Task: estimate the r²SCAN+rVV10 with HSE06 band edges result for As on S's site in BS2 in P21/c (site 4e at 0.39 0.74 0.78, in the growth that favours it most).
Answer: formation energy with Fermi level at valence band top (charge +1) 0.70 eV, formation energy with Fermi level at valence band top (charge 0) 1.22 eV and formation energy with Fermi level at valence band top (charge -1) 3.36 eV

Task: estimate the DD-RSH-CAM result for interstitial Cu in beta-K2CO3 in C2/c (remark: further charges may be stable).
Answer: transition level above valence band (+1/-1) 6.31 eV and transition level below conduction band (+1/-1) 2.67 eV

Q: What does r²SCAN with HSE06 band edges give for lanthanum replacing strontium in O6RhSbSr2 in P2_1/c (optimal growth conditions for forming the defect)?
A: The formation energy with Fermi level at valence band top (charge +1) is -1.08 eV and the formation energy with Fermi level at valence band top (charge 0) is 0.85 eV.

Q: What does r²SCAN with HSE06 band edges give for erbium replacing barium in Ba2Si in Pnma (4c site at fractional coordinates (0.15, 0.25, 0.58), growth optimized for forming this defect) (remark: further charges may be stable)?
A: The formation energy with Fermi level at valence band top (charge +1) is -0.04 eV and the formation energy with Fermi level at valence band top (charge 0) is 0.26 eV.

Q: What does r²SCAN+rVV10 give for the (110) surface of CuHg2AlTe4 in Pmn21 (ending in CuTe over HgTe)?
A: The tensile surface stress averaged over directions is 0.1 N/m.

Q: What does DFT-HSE06 give for magnesium replacing aluminum in Al3CuP2Se2 in P-4m2 (Wyckoff 2f, x = 0.5, y = 0.5, z = 0.26)?
A: The transition level above valence band (0/-1) is 0.18 eV and the transition level below conduction band (0/-1) is 1.73 eV.

Q: What does r²SCAN with HSE06 band edges give for interstitial H in Sr2Bi2O2Se3 in C2/m (in the growth that favours it most)?
A: The formation energy with Fermi level at valence band top (charge +1) is -0.02 eV and the formation energy with Fermi level at valence band top (charge -1) is 2.53 eV.

Q: What does r²SCAN+rVV10 give for the (001) surface of AuSnAs in C2 (ending in Sn over Au)?
A: The surface energy is 1.13 J/m².

Q: What does DFT-HSE06 give for Cr on Al's site in Al8SbAs7 in F-43m (site 16e at 0.13 0.13 0.13)?
A: The transition level above valence band (+1/0) is 0.20 eV, the transition level below conduction band (+1/0) is 1.49 eV, the transition level above valence band (0/-1) is 1.02 eV and the transition level below conduction band (0/-1) is 0.67 eV.

Task: estimate the DFT-r2SCAN result for double perovskite NdO6SbSr2(10-1) (terminated by O over O and O, from the bulk band edges) (remark: 4f levels left out).
Answer: electron affinity 1.38 eV

Task: estimate the DFT-HSE06 result for CrLa3O6S3W(10-10) in P6_3/m (terminated by half a layer of Cr over S, from the bulk band edges).
Answer: electron affinity 2.81 eV

Q: What does r²SCAN with HSE06 band edges give for interstitial H in MgCuAs in P4/nmm?
A: The transition level above valence band (0/-1) is 0.01 eV and the transition level below conduction band (0/-1) is 0.22 eV.

Q: What does DFT-r2SCAN give for Sc2N in R-3m?
A: The nearest neighbours (Sc–N) is 2.22 Å.

Task: estimate the DFT-HSE06 result for boron replacing carbon in CF2Sc2 in P-3m1.
Answer: transition level above valence band (+1/0) 0.65 eV, transition level below conduction band (+1/0) 1.20 eV and transition level below conduction band (0/-1) 0.70 eV

Q: What does DFT-HSE06 give for α-Bi2O3(10-1) in P2_1/c (terminated by Bi (out of BiO) over O (out of BiO) and Bi, from the bulk band edges)?
A: The ionization energy is 5.35 eV.

Q: What does DD-RSH-CAM give for barium replacing carbon in 4H-CSi (2b site (1/3, 2/3, 0.44)) (remark: further charges may be stable)?
A: The zero phonon line (hole capture at charge +1) is 2.00 eV, the relaxation energy (hole capture at charge +1) is 0.19 eV, the mean phonon energy (hole capture at charge +1) is 79 meV, the lower bound on the Huang Rhys factor (hole capture at charge +1) is 2.3, the classical barrier to nonradiative capture (hole capture at charge +1) is 4.44 eV and the emission peak if radiative (hole capture at charge +1) is 1.81 eV.

Q: What does r²SCAN with HSE06 band edges give for germanium replacing arsenic in As2La in Cc (4a site, fractional coordinates 0.31, 0.03, 0.68, growth limit where the defect forms most readily)?
A: The formation energy with Fermi level at valence band top (charge -1) is 1.45 eV.

Task: estimate the r²SCAN with HSE06 band edges result for Hg on Cd's site in HgCdO2 in R-3m (in equilibrium with the phases into which the crystal would decompose).
Answer: formation energy with Fermi level in mid gap 0.64 eV

Q: What does DFT-r2SCAN give for the (10-11) surface of La2Zn17 in R-3m (ending in LaZn2 over 2 Zn)?
A: The work function is 3.51 eV.

Task: estimate the r²SCAN+U+rVV10 result for Cl4MnRb2(001) in I4/mmm (terminated by Cl over Rb, from the bulk band edges).
Answer: ionization energy 5.62 eV

Task: estimate the DFT-r2SCAN result for the vacancy–silicon complex (V_In–Si_In) in CuAu-type In0.5Ga0.5As (alloy with ordered site occupancy).
Answer: transition level above valence band (0/-1) 0.01 eV and transition level above valence band (-1/-2) 0.33 eV

Q: What does r²SCAN with HSE06 band edges give for Be on Sn's site in chalcopyrite BeSnAs2 in I-42d (in the growth that favours it most) (remark: further charges may be stable)?
A: The formation energy with Fermi level at valence band top (charge 0) is 1.51 eV, the formation energy with Fermi level at valence band top (charge -1) is 1.54 eV and the formation energy with Fermi level at valence band top (charge -2) is 1.66 eV.

Task: estimate the r²SCAN+U+rVV10 result for CrICl2 in C2/m.
Answer: exfoliation energy 13.2 meV/Å², exfoliation energy 57 meV/atom and layer ionisation energy 6.86 eV

Q: What does DFT-HSE06 give for carbon replacing antimony in LaOSbZn in P4/nmm?
A: The transition level above valence band (0/-1) is 0.01 eV and the transition level below conduction band (0/-1) is 0.57 eV.